DFT results

PBEsol gives a (100) film of FeRh2Ge (about 8 Å thick (on the ordered crystal's own axes)) a calculated bandgap of 0.00 eV.
optB88-vdW gives GaMoO4 [I41md, #109] a DOS near EF (about ±0.4 eV) of 0.206 states/eV per atom, a degree of spin polarisation around EF of 23.45 % and a largest on-site spin moment of 0.665 μB.